{"compound": "AlB2-type thorium disilicide", "system": "(112̄0) slab", "method": "r²SCAN+rVV10", "work function [eV]": 3.77}